First-principles data

ωB97X-D3(BJ) predicts that gaseous Ti(NMe2)2(OH)⁻ (singlet, anion of: bis(dimethylamido)(hydroxo)titanium) (remark: a ground state's spin is unsure) has a Hirshfeld charge on the Ti atom of 0.13 e, a Hirshfeld charge on each dimethylamido ligand of -0.38 e and a Hirshfeld charge on the hydroxo ligand of -0.35 e. ωB97X-D3(BJ) predicts that gaseous TiCl2(NMe2)2 (name: dichlorobis(dimethylamido)titanium) has a Hirshfeld charge on the Ti atom of 0.45 e, a least positive Hirshfeld charge on one Cl atom of -0.23 e, a most positive Hirshfeld charge on one Cl atom of -0.21 e and a Hirshfeld charge on each dimethylamido ligand of 0.01 e. ωB97X-D3(BJ) predicts that gaseous TiCp⁻ (triplet, anion of: (cyclopentadienyl)titanium) (remark: a ground state's spin is unsure) has a Hirshfeld charge on the Ti atom of -0.53 e, a Hirshfeld charge on the cyclopentadienyl ligand of -0.47 e, a Hirshfeld spin population on the Ti atom of 1.92 and a Hirshfeld spin population on the cyclopentadienyl ligand of 0.08. ωB97X-D3(BJ) predicts that gaseous TiCl2(OH)⁻ (triplet, anion of: dichloro(hydroxo)titanium) (remark: a structure keeps a stray imaginary mode) has a Hirshfeld charge on the Ti atom of 0.15 e, a Hirshfeld charge on each Cl atom of -0.42 e, a Hirshfeld charge on the hydroxo ligand of -0.30 e, a Hirshfeld spin population on the Ti atom of 1.88, a Hirshfeld spin population on each Cl atom of 0.05 and a Hirshfeld spin population on the hydroxo ligand of 0.02. ωB97X-D3(BJ) gives gaseous TiF4(thf) (name: tetrafluoro(tetrahydrofuran)titanium) a Hirshfeld charge on the Ti atom of 0.69 e, a least positive Hirshfeld charge on one F atom of -0.24 e, a most positive Hirshfeld charge on one F atom of -0.23 e and a Hirshfeld charge on the tetrahydrofuran ligand of 0.25 e. ωB97X-D3(BJ) gives gaseous TiCp(NH2)⁺ (doublet, cation of: amido(cyclopentadienyl)titanium) a Hirshfeld charge on the Ti atom of 0.76 e, a Hirshfeld charge on the cyclopentadienyl ligand of 0.29 e, a Hirshfeld charge on the amido ligand of -0.05 e, a Hirshfeld spin population on the Ti atom of 0.97, a Hirshfeld spin population on the cyclopentadienyl ligand of 0.04 and a Hirshfeld spin population on the amido ligand of -0.02. ωB97X-D3(BJ) predicts that gaseous TiCpMe3⁺ (doublet, rearranged, cation of: (cyclopentadienyl)trimethyltitanium) has a Hirshfeld charge on the Ti atom of 0.44 e and a Hirshfeld spin population on the Ti atom of 0.91. ωB97X-D3(BJ) gives gaseous TiCl(OMe)2⁻ (triplet, anion of: chlorodimethoxotitanium) (remark: a ground state's spin is unsure) a Hirshfeld charge on the Ti atom of 0.21 e, a Hirshfeld charge on the Cl atom of -0.46 e, a Hirshfeld charge on each methoxo ligand of -0.37 e, a Hirshfeld spin population on the Ti atom of 1.85, a Hirshfeld spin population on the Cl atom of 0.07 and a Hirshfeld spin population on each methoxo ligand of 0.04. ωB97X-D3(BJ) predicts that gaseous TiCl3(NHtBu)⁺ (doublet, cation of: (tert-butylamido)trichlorotitanium) (remark: the ion is at best metastable) has a Hirshfeld charge on the Ti atom of 0.52 e, a Hirshfeld charge on each Cl atom of -0.02 e, a Hirshfeld charge on the tert-butylamido ligand of 0.53 e, a Hirshfeld spin population on the Ti atom of 0.02, a Hirshfeld spin population on each Cl atom of 0.00 and a Hirshfeld spin population on the tert-butylamido ligand of 0.92. ωB97X-D3(BJ) gives gaseous TiF4(CO)⁺ (doublet, in loosely held pieces, cation of: carbonyltetrafluorotitanium) (remark: DFT may falsely share the charge between the ion's pieces) a Hirshfeld charge on the Ti atom of 0.98 e, a least positive Hirshfeld charge on one F atom of -0.13 e, a most positive Hirshfeld charge on one F atom of -0.02 e, a Hirshfeld spin population on the Ti atom of 0.03, a lowest Hirshfeld spin population on one F atom of 0.00 and a highest Hirshfeld spin population on one F atom of 0.24. ωB97X-D3(BJ) gives gaseous TiClBr⁻ (quartet, anion of: bromochlorotitanium) (remark: a ground state's spin is unsure; the ion may have a lower form) a Hirshfeld charge on the Ti atom of -0.11 e, a Hirshfeld charge on the Cl atom of -0.44 e, a Hirshfeld charge on the Br atom of -0.45 e, a Hirshfeld spin population on the Ti atom of 2.87, a Hirshfeld spin population on the Cl atom of 0.06 and a Hirshfeld spin population on the Br atom of 0.07. ωB97X-D3(BJ) predicts that gaseous TiCl3Br (name: bromotrichlorotitanium) has a Hirshfeld charge on the Ti atom of 0.39 e, a Hirshfeld charge on each Cl atom of -0.10 e and a Hirshfeld charge on the Br atom of -0.07 e.